ωB97M(2) with measured sublimation enthalpies run on the reaction Ru(dmpd)2(g) + 3 CH3CH(CH3)OH(g) → Ru(s) + 3 CH3C(CH3)O(g) + 7 C2H4(g), dmpd: 2,4-dimethylpentadienyl (remark: the same calculation in ωB97M-V missed its lab check) finished: ΔH(298 K) of reaction = 4.68 eV
CCSD(T) with measured sublimation enthalpies run on reaction MoO2(acac)2(g) + 4/3 AlH3(N(CH3)3)(g) → Mo(s) + 4/3 AlH2(acac)(g) + 4/3 N(CH3)3(g) + 10/3 CO(g) + 3 H2(g), acac: acetylacetonate finished: ΔH(298 K) of reaction = 1.87 eV